First-principles data

FeIr3 (space group No. 12) | DFT (r2SCAN) | theoretical band gap: 0.0 eV
Sr2InNbO6 (space group No. 225) | hybrid DFT (HSE06) | theoretical band gap: 5.2 eV
Nb2NiSe4S2 (space group No. 12) | hybrid DFT (HSE06) | theoretical band gap: 0.0 eV
RaGeF6 (space group No. 148) | hybrid DFT (HSE06) | theoretical band gap: 8.5 eV